{"compound": "GaPSe4", "space_group": "C2221", "method": "r²SCAN+rVV10", "n(Ga 4s) per atom summed over filled states": 1.1, "Ga 4s-band center vs. VBM (occupied states) [eV]": -7.37, "n(Ga 4p) per atom summed over filled states": 1.7, "n(P 3p) per atom summed over filled states": 3.0, "n(Se 4p) per atom summed over filled states": 4.3, "Se 4p-band center vs. VBM (occupied states) [eV]": -2.61}
{"compound": "ZrNa₃F₇", "space_group": "Cm, No. 8", "method": "r²SCAN", "n(Zr 4d) per atom summed over filled states": 1.5, "Zr 4d-band center vs. VBM (occupied states) [eV]": -2.70, "n(F 2p) per atom summed over filled states": 5.7, "F 2p-band center vs. VBM (occupied states) [eV]": -1.48}
{"compound": "AuAg₅Pd₆", "space_group": "C2/m, No. 12", "method": "r²SCAN", "n(Pd 4d) per atom summed over filled states": 9.4, "normalized first moment of the occupied Pd 4d projected density of states about E_F [eV]": -2.12, "n(Ag 4d) per atom summed over filled states": 9.9, "normalized first moment of the occupied Ag 4d projected density of states about E_F [eV]": -4.38, "n(Au 5d) per atom summed over filled states": 9.8, "normalized first moment of the occupied Au 5d projected density of states about E_F [eV]": -4.10}
{"compound": "MoMnPt14", "space_group": "P4/mmm", "method": "r²SCAN", "n(Mo 4d) per atom summed over filled states": 5.0, "normalized first moment of the occupied Mo 4d projected density of states about E_F [eV]": -3.56, "n(Mn 3d) per atom summed over filled states": 5.5, "normalized first moment of the occupied Mn 3d projected density of states about E_F [eV]": -2.89, "n(Pt 5d) per atom summed over filled states": 8.9, "normalized first moment of the occupied Pt 5d projected density of states about E_F [eV]": -3.51}
{"compound": "Pt₂Ba₆N", "space_group": "P2₁/c, No. 14", "method": "r²SCAN", "n(Ba 5p) per atom summed over filled states": 6.0, "normalized first moment of the occupied Ba 5p projected density of states about E_F [eV]": -14.12, "n(Pt 5d) per atom summed over filled states": 9.5, "normalized first moment of the occupied Pt 5d projected density of states about E_F [eV]": -2.76, "n(N 2p) per atom summed over filled states": 4.7, "normalized first moment of the occupied N 2p projected density of states about E_F [eV]": -1.99}
{"compound": "Ga₈Au₂Rh", "space_group": "C2/m, No. 12", "method": "r²SCAN", "n(Ga 4p) per atom summed over filled states": 1.9, "normalized first moment of the occupied Ga 4p projected density of states about E_F [eV]": -4.13}
{"compound": "Zn₄CuNi₇", "space_group": "P-1, No. 2", "method": "r²SCAN", "n(Ni 3d) per atom summed over filled states": 9.0, "normalized first moment of the occupied Ni 3d projected density of states about E_F [eV]": -1.71, "n(Cu 3d) per atom summed over filled states": 9.7, "normalized first moment of the occupied Cu 3d projected density of states about E_F [eV]": -3.17, "n(Zn 3d) per atom summed over filled states": 10, "normalized first moment of the occupied Zn 3d projected density of states about E_F [eV]": -7.55}
{"compound": "Ba3Au3Sn", "space_group": "C2/m", "method": "r²SCAN", "n(Sn 5p) per atom summed over filled states": 3.4, "normalized first moment of the occupied Sn 5p projected density of states about E_F [eV]": -2.22}
{"compound": "MnAs₂Te₄", "space_group": "C2/m, No. 12", "method": "r²SCAN+rVV10", "n(Mn 3d) per atom summed over filled states": 5.4, "Mn 3d-band center vs. VBM (occupied states) [eV]": -3.30, "n(As 4s) per atom summed over filled states": 1.9, "As 4s-band center vs. VBM (occupied states) [eV]": -10.85, "n(As 4p) per atom summed over filled states": 3.0, "As 4p-band center vs. VBM (occupied states) [eV]": -4.10}
{"compound": "TbRbP₄O₁₂", "space_group": "P2₁/c, No. 14", "method": "r²SCAN", "n(O 2p) per atom summed over filled states": 5.0, "O 2p-band center vs. VBM (occupied states) [eV]": -2.63}
{"compound": "CaCo2In9", "space_group": "P6/mmm", "method": "r²SCAN", "n(Co 3d) per atom summed over filled states": 8.0, "normalized first moment of the occupied Co 3d projected density of states about E_F [eV]": -1.61, "n(In 5s) per atom summed over filled states": 1.1, "normalized first moment of the occupied In 5s projected density of states about E_F [eV]": -5.70, "n(In 5p) per atom summed over filled states": 2.1, "normalized first moment of the occupied In 5p projected density of states about E_F [eV]": -3.56}
{"compound": "AgYGe₂S₆", "space_group": "C2/c, No. 15", "method": "r²SCAN", "n(Ag 4d) per atom summed over filled states": 9.8, "Ag 4d-band center vs. VBM (occupied states) [eV]": -2.81, "n(Y 4d) per atom summed over filled states": 1.6, "n(Ge 4s) per atom summed over filled states": 1.2, "Ge 4s-band center vs. VBM (occupied states) [eV]": -10.39, "n(Ge 4p) per atom summed over filled states": 2.1}